Computed values

According to r2SCAN+rVV10, the etch step I(g) → I (on the site's own Ge), with the surface's Ge-I parted (the first reaction of I• near the Ge-Si back bond of (*Si)GeI3) on Si(111) with a full layer of H, one on each top Si atom (1.15 nm² surface cell) has a length of the new Ge-I bond in the product of 2.54 Å.